CdZr (#129) was studied in r2SCAN, where its real part of the dielectric constant at a wavelength of 633 nm equals 2.8 and its ε_2 at 633 nm equals 24. CoMgP₂O₇ (#2) was studied in r2SCAN+U, where its modulus of the cobalt nuclear quadrupole coupling e²Qq/h equals 81.2 MHz and its highest nuclear quadrupole resonance frequency of cobalt equals 15.9 MHz. Co₁₅V₂Zr₂ (#166) was studied in r2SCAN+SOC, where its magnetocrystalline anisotropy constant equals 0.96 MJ/m³, its magnetocrystalline anisotropy energy equals 0.093 meV per magnetic atom, its anisotropy field B_a equals 2.3 T, its dimensionless magnetic hardness (κ) equals 1.03, its theoretical limit of the magnetic energy product (BH)_max equals 229 kJ/m³ and its magnetization due to electron spin equals 1.07 T. Within r2SCAN, Cr₂ZnSe₂S₂ (#216) is found to have a mean Cr spin moment together with the spin it induces in its surroundings of 3 μ_B. MgY₂Ge₂ (#127) was studied in r2SCAN, where its 11 component of the elastic stiffness tensor in Voigt notation equals 134 GPa, its 12 component of the elastic stiffness tensor in Voigt notation equals 43.3 GPa, its 13 component of the elastic stiffness tensor in Voigt notation equals 50.7 GPa, its 33 component of the elastic stiffness tensor in Voigt notation equals 144 GPa, its 44 component of the elastic stiffness tensor in Voigt notation equals 78.7 GPa and its 66 component of the elastic stiffness tensor in Voigt notation equals 70.3 GPa. Within r2SCAN, InMg₂ (#71) is found to have a Mg–Mg nearest-neighbor distance of 3.09 Å and a shortest Mg–In bond length of 3.13 Å. Within r2SCAN, PdCo₃ (#194) is found to have a (ρλ)_max (worst transport axis) of 12.8 ×10⁻¹⁶ Ω m² and a current spin polarisation P of 78 %. V₂SrO₆ (#21) was studied in r2SCAN shifted to the HSE06 gap, where its photon energy hν at the 1 per micron onset of direct absorption equals 4.48 eV, its theoretical onset–gap separation (E_onset − E_gap) equals 0.11 eV, its photon energy hν at the 10 per micron onset of direct absorption equals 4.70 eV, its absorption coefficient at 589 nm from direct transitions equals 0.00 per μm and its ideal solar cell efficiency for a 0.5 μm thick absorber with direct absorption only equals 0.0 %.